Calculated properties

crystal	symmetry	functional	remark	net magnetic moment μ [μB per atom]
Ag2SiSe3	C2/m	r2SCAN+rVV10	-	0.00
TmNi2Ge2	I4/mmm	GGA-PBEsol	4f moments left out	0.00
Tb3Cu4Sn4	Immm	r²SCAN	4f moments left out	0.00
GdCsTe4	P4/nbm	r2SCAN+rVV10	-	0.00
RbNbB2O6	Cm	r²SCAN	-	0.00
Tl3ICl2	P4/mmm	r2SCAN+rVV10	-	0.00
SiO2	C2/m	r2SCAN+rVV10	-	0.00
Ca(OH)2	Pnma	r²SCAN	-	0.00
Ga3CuLu	I4mm	r²SCAN	-	0.00
NiCaGe	Pnma	r2SCAN+rVV10	-	0.00
Al2MgO4 spinel	Fd-3m	r2SCAN+rVV10	-	0.00
IrNdSi3H	Cm	r²SCAN	4f moments left out	0.00
TiPbO4	P21212	r²SCAN	-	0.00
Ir12Lu11Sr	P4/mmm	r²SCAN	-	0.00
AuTe2I	P21/c	r2SCAN+rVV10	-	0.00
WGe2	I4/mmm	r²SCAN	-	0.00
Sc2CuKTe4	R3m	r2SCAN+rVV10	-	0.00
O1-TiLiS2	-	r2SCAN+rVV10	the magnetic order is undecided	0.21
SnIrSb	F-43m	r²SCAN	-	0.00
PtK3As	Cmcm	r2SCAN+rVV10	-	0.00
Ca5Pt2As	Cmcm	r²SCAN	-	0.00
GaSbO4	Cmmm	r2SCAN+rVV10	-	0.00
InCu2Hf2	P4/mbm	r²SCAN	-	0.00
SnGeS2	P21/m	vdW-DF3-opt2	-	0.00